Calculated properties

| Formula | Space group | Case | Theory | Remark | ¹⁷O isotropic hyperfine coupling constant [MHz] | Uniaxial hyperfine constant b of the oxygen-17 nucleus (A∥ = a + 2b) [MHz] | ¹⁷O quadrupole coupling constant [MHz] | net spin within the atom's Voronoi cell [electrons] |
|---|---|---|---|---|---|---|---|---|
| monoclinic ZrO2 | P21/c | Al on Zr's site next to interstitial F, charge -1, spin 1/2, about C1 symmetry, nucleus: O with 1 O at 2.07 Å and 3 Zr at 2.09 to 2.18 Å, 2.07 Å from the atom with the most spin | DD-PBE0 on HSE06 geometries | this charge is never the stable one | -50.0 | -59.7 | -4.00 | 0.357 |
| sapphire (Al2O3) | - | Si–C defect pair (Si_Al–C_Al), charge +1, spin 1/2, about C3 symmetry, nucleus: O with 4 Al at 1.84 to 1.96 Å, 2.57 Å from the atom with the most spin, mean of 3 alike | DD-PBE0 on HSE06 geometries | - | -6.92 | -2.76 | 2.50 | 0.017 |